Computed values

compound & case & theory & remark & result \\
\hline
amorphous SiO$_{2}$ slab with an areal density of 4.1 OH per nm² & etch step (*O)3SiF + HCl(g) → (*O)2SiClF + *OH (HCl breaking the Si-O back bond), Si site with initial d(Si–F) = 1.58 Å and d(Si–O) = 1.60, 1.61, 1.63 Å, 1.45 nm² supercell & r²SCAN+rVV10 & not checked against measurements; one patch of a glass that a learned potential made; one site of one small amorphous model; the reference surface relaxed to a lower form; the surface is metastable, as it has a lower form & adsorption energy of the reactant in the initial state, negative when bound -0.35 eV; energy of reaction, separated reactants to product -0.70 eV \\
fluorinated monoclinic ZrO2(-111), with 18.0 F per nm² & etch step HCl(g) → Cl (on 1 Zr) + H (on 1 O) (HCl splitting its H-Cl bond, starting over Zr and O), periodic slab with a lateral area of 1.33 nm² & HSE06-D3(BJ)//r²SCAN+rVV10 & not checked against measurements; the surface is metastable, as it has a lower form & energy of adsorption before reaction (negative = favourable) -0.39 eV; relative energy of the product (separated reactants = 0) 0.46 eV \\
H-covered 4H-SiC(0001) with bilayer steps, apart from the reacting sites & reaction C2H2(g) → C2H2* (addition to dangling bonds; one C atom bonds to the bare site) at a bare C atom at a step's edge, next to an H-covered C atom, in-plane cell area 2.62 nm² & rev-vdW-DF2//r²SCAN+rVV10 & not checked against measurements & ΔE$_{ads}$ before reaction (negative if bound) -0.20 eV; product energy referenced to the separated reactants -0.87 eV \\
H-terminated Si(111) (one H per surface Si atom) & etch step (*Si)3Si(NH2) + HF(g) → (*Si)2SiF(NH2) + *SiH (HF breaking the Si-Si back bond), periodic slab with a lateral area of 1.15 nm² & HSE06-D3(BJ)//r²SCAN+rVV10 with a ωB97M-V cluster correction & not checked against measurements & energy of adsorption before reaction (negative = favourable) -0.47 eV; relative energy of the product (separated reactants = 0) -0.44 eV \\
otherwise clean GaN(10$\bar{1}$0) at ε$_{∥}$ = −3.0% & reaction NH3(g) + CH3* → NH2* + CH4(g) (exchange with a surface group; the molecule's H atom bonds to the surface group's C atom, and the rest of the molecule stays on the surface) at a surface Ga atom, next to an H-covered N atom, in-plane cell area 1.24 nm² & r²SCAN+rVV10 & not checked against measurements & ΔE$_{ads}$ before reaction (negative if bound) -1.77 eV; reaction energy after desorption of the gaseous product, relative to the separated reactants -0.79 eV; pre-desorption reaction energy, from separated reactants to adsorbed products -1.06 eV; product desorption energy 0.27 eV \\
bare CoSi2(111), ending in a Si-Co-Si trilayer & etch step HBr(g) → Br (on 1 Co and 1 Si) + H (on 1 Co and 1 Si) (HBr breaking its H-Br bond), 1.10 nm² cell & r²SCAN+rVV10 & not checked against measurements & adsorption energy of the reactant in the initial state, negative when bound -0.23 eV; energy of reaction, separated reactants to product -1.96 eV \\
H-covered Ge(111) & reaction SiH3(g) + H* → SiH4(g) (abstraction by a radical) at a surface Ge atom, 1.25 nm² slab cell & rev-vdW-DF2//r²SCAN+rVV10 & not checked against measurements; other bonds change too & ΔE$_{ads}$ before reaction (negative if bound) -0.58 eV \\
Si$_{0.5}$Ge$_{0.5}$(100)-(2×1), with one Cl on each dimer atom & etch step (*Ge)(*GeCl)(*Si)SiCl + HCl(g) → (*Ge)(*GeCl)SiCl2 + *SiH (HCl breaking the Si-Si back bond), lateral cell area of 1.22 nm² & r²SCAN+rVV10 & not checked against measurements; one random arrangement of the alloy & adsorption energy of the reactant in the initial state, negative when bound -0.17 eV; energy of reaction, separated reactants to product -0.10 eV \\